## diamond cubic Si [Fd-3m], Te on Si's site next to interstitial C, net spin 0 μB at charge +2 and 1 μB at charge +1
HISS results
remark: such values missed their lab check
relaxation energy (charge +2, from the geometry of charge +1): 0.81 eV
Huang Rhys factor (charge +2, from the geometry of charge +1): 25
effective phonon energy (charge +2, along the +2/+1 configuration coordinate): 32 meV
relaxation energy (charge +1, from the geometry of charge +2): 0.40 eV
Huang Rhys factor (charge +1, from the geometry of charge +2): 13
effective phonon energy (charge +1, along the +2/+1 configuration coordinate): 31 meV

## LaF3(0001), ligand transfer F* + Al(CH3)3 → CH3* + AlF(CH3)2, which hands CH3 to a top La atom (originally bonded to 9 F; already with 1 CH3 in place of as many F), 1.33 nm² cell
r2SCAN+rVV10 results
C-La distance at the transition state (a bond that the reaction forms): 2.65 Å
Al-F distance at the transition state (a bond that the reaction forms): 1.77 Å
Al-C distance at the transition state (a bond that the reaction breaks): 2.77 Å
F-La distance at the transition state (a bond that the reaction breaks, shorter of two): 2.53 Å
F-La distance at the transition state (a bond that the reaction breaks, longer of two): 2.57 Å
lower bound on the transition state's imaginary frequency: 188 cm-1

## interstitial H near the interface of SiO2 on 4H-SiC(1-100), 1.8 Å into the 4H-SiC from interface 2, bonded to 1 Si at charge +1, bonded to 1 Si at charge -1
TASK results
remark: one site in one model; includes a wider rearrangement of the stack; involves a charge that breaks a bond of the interface's own; the defect moves or rebonds away from this site; the same calculation in HSE06 missed its lab check
effective correlation energy U (charge 0): 1.50 eV

## non-crystalline Al2SiO5, reaction Al-O + HCl → Al-Cl + H-O of one molecule with one Al-O bond, at the bond with the lowest transition state found
PBE0-D3(BJ) on r2SCAN+rVV10 geometries results
remark: barely checked against measurements; a learned potential made the glass; probably about 0.2 eV too low, to judge by coupled cluster on molecules; the search is unsure in glasses with a metal; the molecule may have easier ways to react
activation barrier (from the molecule's lowest state beside the bond): 0.34 eV

## abstraction W(CH3)6(g) + OH(g) → W(CH2)(CH3)5(g) + H2O(g)
PW6B95-D3(BJ)//ωB97X-D3(BJ) results
remark: the same calculation in ωB97M-V missed its lab check on transition metals' reaction enthalpies; a species has a lower, rearranged form
reaction enthalpy at 298 K: -85.9 kJ/mol

## dissociative loss of Cl from Al(N(CH3)2)2Cl* to Al(N(CH3)2)2* + Cl* on Al-terminated ZrAl3(110) of D0₂₃ type
rev-vdW-DF2 results
remark: this method puts whole depositions too far uphill
reaction energy (each species adsorbed separately): 0.08 eV

## bare monoclinic ZrO2(001), ordered monolayer of the alcohol C18H38O (R-OH → RO* + H*, R = octadecyl, H* on a surface anion)
optB88-vdW on rev-vdW-DF2 geometries results
remark: this kind of calculation missed its lab check
packing density with the lowest energy per molecule (out of 2.48 and 3.73): 3.73 molecules/nm²

## CF3CHO* → CF3CO* + H* on Ir(111) precovered with 2.9 I/nm², 1.03 nm² cell
r2SCAN+rVV10//rev-vdW-DF2 results
remark: the same calculation in rev-vdW-DF2 missed its lab check on clean surfaces' barriers; any barrier to entering the layer is left out; only an estimate, as no saddle converged
energy of the transition state relative to the gas-phase reactant: -1.47 eV

## zinc-blende ZnS(110) with mixed molecular and dissociated H2S, one per top Zn, one third as SH and H, Hf atom (in Cl4Hf; bonded to 4 Cl, and to 2 S of the surface) of reacted HfCl4 (turned into Cl4H2HfS (with H2S from the slab, on S and Zn)), coverage 0.82 per nm²
HSE06 ΔSCF on r2SCAN+rVV10 geometries results
remark: not checked against measurements; the surface is metastable, as it has a lower form; other products may be lower; less sure, as electrons probably drifted into a level that the hole pulls down; less sure for a transition metal in a compound
core-level Hf 4f7/2 binding-energy shift (relative to Hf bonded to 4 Cl in gaseous HfCl4): -2.11 eV

## amorphous In-Ga-Zn oxide (In:Ga:Zn = 3:1:1), In atom (with a share of the trapped electrons; neighbours O at 2.15, 2.18, 2.24 and 2.26 Å; nearest metal Zn at 2.68 Å; 3.42 Å from the defect) at interstitial H (charge -1; as a hydroxyl; nearest metals In at 2.3 Å, Zn at 2.3 Å, Zn at 2.6 Å, In at 2.7 Å and In at 2.8 Å)
HSE06 ΔSCF on r2SCAN geometries results
remark: not checked against measurements; a learned potential made the glass; it may ionize in a larger cell; metals trap two of the electrons, and in HSE06 such forms are almost never as stable as charge +1; without the cell's charged background, about 0.2 eV higher per unit of positive charge
core-level In 3d binding-energy shift (relative to its element's mean in the defect-free film): -0.56 eV

## Ni2Al3 [P-3m1], F hopping between interstitial positions, in the fastest direction, within the (001) plane, under 1 bar of F2, as if the solution stayed dilute and no compound formed
RPBE + harmonic transition-state theory on rescaled r2SCAN geometries and vibrations results
remark: not checked against measurements; the barrier within one plane is at rougher settings; one saddle of the network is mostly a move of host atoms, with an assumed prefactor; one hop wasn't confirmed by a DFT saddle, so a barrier may be higher; reaching this path from the most stable site may cost more; beyond the dilute limit, so only a formal value
log10 of the permeability in atoms/(m s) (100 °C): 33.4
log10 of the permeability in atoms/(m s) (400 °C): 26.5
log10 of the permeability in atoms/(m s) (800 °C): 23.4

## clean Ge(100)-p(2×2) with buckled dimers, band of the symmetric N-C stretch of CH3 bonded to N (one mode per cell) at the reacting site after the step SiMe3(NMe2) → SiMe3* + NMe2*, 1.3 nm² cell
r2SCAN+rVV10 results
remark: not checked against measurements; the product may have lower forms
infrared intensity (per cell, field normal to the surface): 15 km/mol

## Al–(Me-amd) bond cleavage in Al(Me-amd)(C2H5)2* on Al-terminated NiAl(100), giving Al(C2H5)2* + Me-amd*, Me-amd: N,N'-dimethylacetamidinate
rev-vdW-DF2 results
Al-N distance in the transition state (breaking bond): 3.30 Å
magnitude of the transition state's imaginary frequency (rigid slab): 92 cm-1
net Bader charge on the adsorbate in the transition state: -2.96 e
zero-point correction to the forward barrier: -0.05 eV

## m-hafnium dioxide, Ca–vacancy complex (Ca_Hf–v_O), charge +1, spin 1/2, on the O site with 3 Hf at a mean 2.08 Å, about C1 symmetry, nucleus: O with 4 Hf at 2.14 to 2.24 Å, 2.71 Å from the atom with the most spin
HSE06 results
remark: this charge is never the stable one
principal ¹⁷O hyperfine value (smallest in size): -0.39 MHz
principal ¹⁷O hyperfine value (middle in size): -0.47 MHz
principal ¹⁷O hyperfine value (largest in size): -12.3 MHz
core-polarization part of the isotropic ¹⁷O hyperfine coupling: 3.01 MHz

## alpha-aluminium oxide, N–Zr complex (N_O–Zr_Al), charge -1, spin 1/2, about C1 symmetry, nucleus: O with 3 Al at 1.80 to 1.95 Å and 1 Zr at 2.09 Å, 2.09 Å from the atom with the most spin
r2SCAN on HSE06 geometries results
remark: in a test radical the isotropic part was over 25% off the all-electron value
isotropic ¹⁷O hyperfine coupling a: -6.04 MHz
axial ¹⁷O hyperfine coupling b (A∥ = a + 2b): -6.54 MHz

## in-plane diffusion of O in the Σ = 7 (321)[-111] symmetric tilt grain boundary of Cu (fcc)
r²SCAN results
remark: this method missed its lab check
segregation energy from its most stable site in bulk Cu (negative if bound): -0.91 eV

## AlH(CH3)Cl(ads) → Al(CH3)Cl(ads) + H(ads) on RuAl(110) with mixed Al/Ru termination
rev-vdW-DF2 results
remark: this method missed its lab check
activation barrier from the adsorbed reactant: 0.04 eV
energy of the transition state relative to the gas-phase reactant: -2.88 eV

## Ru-site Sb in amorphous Ru37Ta37N26, mean over sites
PBEsol on r2SCAN geometries results
remark: not checked against measurements; a learned potential made the glass; only 1 site gave a value; sites were chosen for an easy hop of the host's atom
binding energy to a neighbouring Ru vacancy (positive if they attract): -0.06 eV

## rutile titanium(IV) oxide [P42/mnm], Y dopant on a Ti site (Y_Ti), charge 0, spin 1/2, about C1 symmetry, nucleus: Y with 6 O at 2.15 to 2.20 Å, part of the defect, 3.52 Å from the atom with the most spin
PBEsol on HSE06 geometries results
remark: the isotropic part lacks core polarization
isotropic ⁸⁹Y hyperfine coupling a: 0.52 MHz
axial ⁸⁹Y hyperfine coupling b (A∥ = a + 2b): -0.04 MHz

## Ce_Sr-doped cubic SrTiO3 (Pm-3m) at 6.25% Sr-site occupancy (1.0×10^21 cm^-3), periodic array of neutral dopants, at the undoped r2SCAN lattice, no spin-orbit coupling
r²SCAN results
remark: not checked against measurements; forms that distort the whole host were lower; one dopant per cell can't show mixed charge states
number of free electrons per dopant: 1

## bilayer of α-In2Se3-type In2S3 (fourfold side down) on α-In2Se3-type In2S3 (fourfold side up) midway between AcBbA BcCaB and AcBbA CaAbC stacking, at +4% biaxial strain, sites lettered from the bottom, anions in capitals
optB86b-vdW results
remark: not checked against measurements
energy relative to AcBbA BcCaB stacking: 28.73 meV per unit cell
interlayer spacing between the facing atomic planes: 3.040 Å

## unterminated 4H-SiC(11-20) surface, Cl atom (in Cl3Si; bonded to Si, and to Si of the surface) of reacted SiCl4 (split into Cl3Si (on C and Si) and Cl (on Si)), coverage 0.93 per nm²
HSE06 ΔSCF on r2SCAN+rVV10 geometries results
remark: not checked against measurements; other products may be lower
core-level Cl 2p3/2 binding-energy shift (relative to Cl bonded to Si in gaseous SiCl4): -0.64 eV

## Al adatom on Ru(10-10)
transition-state theory on RPBE with PBEsol's prefactor results
remark: the same calculation in r2SCAN+rVV10 missed its lab check on barriers; the program warned about an electronic state; the slab's magnetism may be an artefact
rate per path of hopping in the second easiest direction (25 °C): 0.00015 s⁻¹
rate per path of hopping in the second easiest direction (100 °C): 0.31 s⁻¹
rate per path of hopping in the second easiest direction (250 °C): 1800 s⁻¹
rate per path of hopping in the second easiest direction (400 °C): 220000 s⁻¹

## cobalt metal (Co) [P63/mmc], suspended (0001)-oriented film, 0.79 nm in thickness,, 4 atomic layers, with 9.6 Cl atoms/nm² adsorbed in an ordered layer on the top face
RPBE on rescaled PBEsol geometries results
remark: this method missed its lab check on elements' work functions
work function (mean of the top and bottom faces): 4.68 eV

## Ni_ads on free-standing monolayer puckered SnSe
dielectric-dependent range-separated hybrid r2SCAN results
remark: the defect holds the carrier little better than the perfect sheet does; the same atoms are lower as another defect; such values missed their lab check
transition level above valence band (-1/-2): 2.10 eV
transition level below conduction band (-1/-2): 0.09 eV
transition level relative to the vacuum level (-1/-2): -2.98 eV

## am-SiO2 with 4.1 F per nm² of surface, ligand transfer F* + HCOOH → HCOO* + HF, which hands HCOO to a top Si atom (originally bonded to 3 O and 1 F), 1.45 nm² cell
r2SCAN+rVV10 results
remark: one patch of a glass that a learned potential made; the surface is metastable, as it has a lower form
zero-point correction to the activation barrier (from the adsorbed state): -0.06 eV
zero-point correction to the transition-state energy (relative to the separated reactants): -0.02 eV
zero-point correction to the adsorption energy before reaction: 0.04 eV
zero-point correction to the reaction energy (from the separated reactants to the separated products): -0.08 eV

## niobium trialuminide (NbAl3) [I4/mmm], N bound to the Nb vacancy
RPBE on rescaled r2SCAN geometries results
remark: not checked against measurements
log10 of the vacancies per host atom needed to trap half of the N (100 °C): -17.6
log10 of the vacancies per host atom needed to trap half of the N (400 °C): -10.1
log10 of the vacancies per host atom needed to trap half of the N (800 °C): -6.6

## layered hexagonal (held flat) AlN with Y on 8.33% of the cation sites, clamped to the wurtzite phase's (0001) plane at 0% biaxial strain, one quasi-random Al44Y4N48 cell
LDA results
remark: not checked against measurements
energy relative to the wurtzite film: 374.9 meV per formula unit

## 2H-molybdenum(IV) sulfide [P63/mmc], P–Re complex (P_S–Re_Mo), 2H polytype, at the measured lattice, charge 0
r²SCAN results
remark: such values missed their lab check, which had only other elements
initial-state S 2p binding-energy shift from the perfect crystal (mean over 3 atoms 2.5 Å from the defect's centre): 0.25 eV
initial-state Mo 3d binding-energy shift from the perfect crystal (mean over 2 atoms 2.5 Å from the defect's centre): -0.24 eV
initial-state S 2p binding-energy shift from the perfect crystal (mean over 2 atoms 3.4 Å from the defect's centre, the lower in value of 2 sorts there): -0.02 eV
initial-state S 2p binding-energy shift from the perfect crystal (mean over 2 atoms 3.4 Å from the defect's centre, the higher in value of 2 sorts there): 0.23 eV
initial-state Mo 3d binding-energy shift from the perfect crystal (one atom 3.4 Å from the defect's centre): 0.07 eV
initial-state S 2p binding-energy shift from the perfect crystal (mean over 2 atoms 4.0 Å from the defect's centre): -0.06 eV

## diffusive transport of copper in the bulk of rhodium
RPBE results
remark: the same calculation in r2SCAN missed its lab check
activation energy including any defect formation: 3.21 eV

## reaction 5 TiCpCl3(g) + 63/2 SiH2I2(g) → Ti5Si3(s) + 5 CpH(g) + 21 SiHI3(g) + 15/2 SiCl2(g) + 37/2 H2(g)
CCSD(T) with measured sublimation enthalpies and rev-vdW-DF2's formation energy of the solid results
reaction enthalpy at 298 K: 15.69 eV

## H transfer to the surface, Mo((CH3)3CN)2(N(CH3)2)2* → Mo(CH3C(CH2)(CH3)N)((CH3)3CN)(N(CH3)2)2* + H*, on the (321) surface of molybdenum carrying 5.4 preadsorbed CH3 per nm², 1.67 nm² cell
harmonic transition-state theory on RPBE//rev-vdW-DF2 results
remark: the layer rearranges into a higher form than its reference, and a lower one may exist; an adsorbed state may be short-lived; the search may have missed a lower arrangement of the layer; may be too fast, as any rise to the separated fragments isn't counted; the reactant is unbound in this method, so this means little
log10 of the forward rate constant in s⁻¹ (200 °C): 7.4
log10 of the forward rate constant in s⁻¹ (300 °C): 8.3
log10 of the forward rate constant in s⁻¹ (400 °C): 9.0